Computed values

Ru₅Mo₂W (Fmm2, no. 42) was studied in SG4, where its mean density of states in a window of roughly ±0.4 eV centred on E_F equals 0.841 states/eV per atom.
Within HISS, AlCoIrTa (P4mm, no. 99) is found to have a mean density of states in a window of roughly ±0.4 eV centred on E_F of 0.404 states/eV per atom.
Within DFT-r2SCAN, indium at the antimony position (In_Sb) in C1b RhMnSb (1 out of 8) is found to have a mean density of states in a window of roughly ±0.4 eV centred on E_F of 0.598 states/eV per atom, a degree of spin polarisation around E_F of -1.77 %, a total spin magnetic moment of the cell of 30.35 Bohr magnetons and a highest spin moment of any atom of 4.160 Bohr magnetons.
Cadmium at the hafnium position (Cd_Hf) in rock salt hafnium nitride (dopant: Cd, 12.5%) was studied in DFT-PBEsol, where its mean density of states in a window of roughly ±0.4 eV centred on E_F equals 0.279 states/eV per atom.
Within DFT-r2SCAN, Ga₅Rh₂Ba (C2/m, no. 12) is found to have a mean density of states in a window of roughly ±0.4 eV centred on E_F of 0.433 states/eV per atom.
ordered In₀.₇₅Ga₀.₂₅Te (Cmmm, no. 65) was studied in DFT-PBEsol, where its mean density of states in a window of roughly ±0.4 eV centred on E_F equals 0.422 states/eV per atom.
Within HSEsol, ZnNi₁₂Sb₃ (P4/mmm, no. 123) is found to have a mean density of states in a window of roughly ±0.4 eV centred on E_F of 0.367 states/eV per atom, a Voigt–Reuss–Hill shear modulus of 90.88 GPa, a Hill-averaged Young's modulus of 237.7 GPa, an elastic constant C11 of 315.5 GPa, an elastic constant C12 of 143.8 GPa and an elastic constant C13 of 162.2 GPa.
Within DFT-r2SCAN, Ca2Pd2Cu (Immm) is found to have a mean density of states in a window of roughly ±0.4 eV centred on E_F of 0.338 states/eV per atom.
Within DFT-r2SCAN, Hf3Ir2CuAl3 (P31m) is found to have a mean density of states in a window of roughly ±0.4 eV centred on E_F of 0.316 states/eV per atom.
A neutral indium monovacancy (V_In) (7-fold site) in In₇Mg₂Ba₃ (C2/m, no. 12) (simulation box of 36 atoms) was studied in DFT-r2SCAN, where its mean density of states in a window of roughly ±0.4 eV centred on E_F equals 0.440 states/eV per atom.
A neutral Se vacancy (next to 4 Sc) in MgYSc4Se8 (R3m) (28-atom cell) was studied in DFT-r2SCAN, where its mean density of states in a window of roughly ±0.4 eV centred on E_F equals 0.596 states/eV per atom.
calcium iridate (P6₃22, no. 182) was studied in MS0, where its mean density of states in a window of roughly ±0.4 eV centred on E_F equals 0.450 states/eV per atom.
Within optB88-vdW, a neutral vanadium monovacancy (v_V) (site 1 of 2) in Mo₅V₃N₈ (P2/m, no. 10) (simulation box of 32 atoms) is found to have a mean density of states in a window of roughly ±0.4 eV centred on E_F of 0.358 states/eV per atom, a degree of spin polarisation around E_F of 6.68 %, a total spin magnetic moment of the cell of 0.558 Bohr magnetons and a highest spin moment of any atom of 0.816 Bohr magnetons.
Within DFT-r2SCAN, iodine at the selenium position (I_Se) (site 1 of 3) in Pt₅S₅Se₃Te₂ (P3m1, no. 156) (1 out of 9) is found to have a mean density of states in a window of roughly ±0.4 eV centred on E_F of 0.299 states/eV per atom.
Within HISS, BiCu₇O₁₂ (Im3̄, no. 204) is found to have a mean density of states in a window of roughly ±0.4 eV centred on E_F of 0.217 states/eV per atom.
Within DFT-PBEsol, selenium at the tellurium position (Se_Te) (site 2 of 2) in palladium ditelluride (Pnma, no. 62) (1 out of 16) is found to have a mean density of states in a window of roughly ±0.4 eV centred on E_F of 0.452 states/eV per atom.
Within DFT-r2SCAN, a neutral germanium monovacancy (V_Ge) in Pd₂SrGeP (I4mm, no. 107) (simulation box of 25 atoms) is found to have a mean density of states in a window of roughly ±0.4 eV centred on E_F of 0.413 states/eV per atom.
Within DFT-r2SCAN, Ni substituting for Rh (next to 1 As, 2 Rh and 5 Sn) in Rh4Sn3As (Pm) (1 in 16) is found to have a mean density of states in a window of roughly ±0.4 eV centred on E_F of 0.398 states/eV per atom.
Nickel at the germanium position (Ni_Ge) (site 2 of 2) in tantalum digermanide (P6₂22, no. 180) (dopant: Ni, 16.7%) was studied in WC, where its mean density of states in a window of roughly ±0.4 eV centred on E_F equals 0.603 states/eV per atom.
Within DFT-HSE06, palladium at the platinum position (Pd_Pt) in L12 AgPt₃ (1 out of 24) is found to have a mean density of states in a window of roughly ±0.4 eV centred on E_F of 0.630 states/eV per atom.
Within r²SCAN+SOC, tantalum at the titanium position (Ta_Ti) (next to 6 Ge, 4 Si, 2 Ti and 2 W) in WTi₃Ge₄Si₄ (P2, no. 3) (1 out of 6) is found to have a mean density of states in a window of roughly ±0.4 eV centred on E_F of 0.373 states/eV per atom.
Ti5Ni4Pd2Al (Imm2) was studied in DFT-PBEsol, where its mean density of states in a window of roughly ±0.4 eV centred on E_F equals 1.073 states/eV per atom, its degree of spin polarisation around E_F equals -0.17 %, its highest spin moment of any atom equals 0.245 Bohr magnetons and its energy relative to the composition-weighted average of Ti₅Ni₆Al and Ti₅Pd₆Al in their Immm forms equals 24.35 meV atom⁻¹.
Within DFT-PBEsol, boron at the carbon position (B_C) in AuMnY₂C (P4/mmm, no. 123) (1 out of 6) is found to have a mean density of states in a window of roughly ±0.4 eV centred on E_F of 0.752 states/eV per atom, a total spin magnetic moment of the cell of 0.001 Bohr magnetons and a highest spin moment of any atom of 2.267 Bohr magnetons.
Within HSEsol, Fe substituting for Cu (site 3 of 4) in HfZrCu6 (Pmm2) (1 in 24) is found to have a mean density of states in a window of roughly ±0.4 eV centred on E_F of 0.375 states/eV per atom.